Calculated properties

At the r2SCAN+rVV10 level, the reaction Mo(cht)(CO)3 → Mo(cht)(CO)2* + CO* (Mo(cht)(CO)3 = tricarbonyl(cycloheptatriene)molybdenum) at a full inhibitor layer of pyridine (bound by pyridine → C5H4N* + ½ H2; 4.7 per nm²) on clean (110) surface of tungsten (1.48 nm² supercell) (remark: the inhibitors move aside, over an unknown barrier) shows a Mo–C distance of the forming or breaking bond in the activated complex of 2.63 Å and a C–W distance of the forming or breaking bond in the activated complex of 2.65 Å.

At the r2SCAN+rVV10 level, the reaction Mo(CO)6 → Mo(CO)5* + CO* at a full inhibitor layer of 3-hexyne (bound by hexyne → C6H9* + ½ H2; 3.3 per nm²) on clean (110) surface of molybdenum (1.54 nm² supercell) (remark: an unconfirmed saddle) shows a shorter reacting Mo–C bond distance at the saddle point of 2.60 Å and a longer active Mo-C distance in the transition state of 2.86 Å.

At the r2SCAN+rVV10 level, the reaction Mo(CO)6 → Mo(CO)5* + CO* at a full inhibitor layer of butanal (bound by butanal → C4H7O* + ½ H2; 5.6 per nm²), less one molecule per cell, on clean TiN(100) (1.78 nm² supercell) (remark: other bonds change too; the inhibitors move aside, over an unknown barrier) shows a Mo–C distance of the forming or breaking bond in the activated complex of 3.25 Å and a C–Ti distance of the forming or breaking bond in the activated complex of 3.34 Å.